Calculated properties

formula & space group & case & functional & remark & effective mass of electrons [mₑ] & observed \\
\hline
Sc2InGaS6 & R3, rhombohedral & - & PBEsol & - & 0.54 & - \\
Ga3AlP2Sb2 & Pmm2, orthorhombic & - & AM05 & doubtful: the gap is so narrow that the bands may be inverted & 0.06 & - \\
AlB2N3 & Cmc21 & - & PBE & - & 0.88 & - \\
ordered Ga0.5Al0.5Sb & Cm, monoclinic & +1.6% strain along [001], no Poisson relaxation & LDA & doubtful: the gap is so narrow that the bands may be inverted & 0.06 & - \\
ZB indium(III) phosphide & - & +1.5% strain along [110], no Poisson relaxation & LDA & - & 0.04 & unstrained InP (F-43m): electron mass 0.078 m_e (Γ valley) \\
Al3SbAs2 & P3m1, trigonal & (0001)-plane biaxial strain: -3% & LDA & - & 0.32 & - \\
β-Pb3P2O8 & - & (11-20)-plane biaxial strain: +1% & rev-vdW-DF2 & - & 0.55 & - \\
BaInBO3F2 & P-62c & - & PBE+D3(BJ) & - & 0.51 & - \\
elpasolite-type Cs2AgInF6 & - & - & r²SCAN & - & 0.45 & - \\
Mg3Al2N4 & C2/c & +1% biaxial strain in the (100) plane & LDA & - & 0.26 & - \\
half-Heusler LuNiSb & F-43m, cubic & - & PBE & doubtful: the gap is so narrow that the bands may be inverted & 0.70 & - \\
h-boron nitride & - & (0001)-plane biaxial strain: +1% & GLLB-SC & - & 0.67 & - \\
Y2GeSiO7 & Cm & +1.5% biaxial strain in the (010) plane, other dimensions held & PBE & - & 0.48 & - \\
YScInN3 & Imm2, orthorhombic & - & BLYP & - & 0.42 & - \\
Sn3Ge4Se4Te3 & R3m & - & PBE & doubtful: the gap is so narrow that the bands may be inverted & 0.11 & - \\
ScAlO3 & C2/m & +4.5% biaxial strain in the (001) plane & LDA & - & 0.51 & - \\
CaMgAsI & Pmm2, orthorhombic & - & r²SCAN & - & 0.24 & - \\
β-Ge3N4 & P63/m & +2% biaxial strain in the (0001) plane & BLYP & - & 0.19 & - \\
Cs2SnGeBr6 & P4/m, tetragonal & ε_biax = +2.4% in the (100) plane, all other strains zero & PBEsol & - & 0.12 & - \\
Li2TaNbO6 & R-3, rhombohedral & +0.5% strain applied along the [11-20] axis & PBEsol & doubtful & 0.60 & - \\
LaBiAl2O6 & P42/mcm, tetragonal & - & PBE+D3(BJ) & - & 0.43 & - \\
LiAlSbNbO6 & Pm, monoclinic & - & PBEsol & doubtful & 1.89 & - \\
Li2BiNbO6 & R3, rhombohedral & +1% strain applied along the [0001] axis & GLLB-SC & - & 0.70 & - \\
Zr3Se2S4 & P-1 & +1% biaxial strain in the (001) plane & optB88-vdW & doubtful & 0.64 & - \\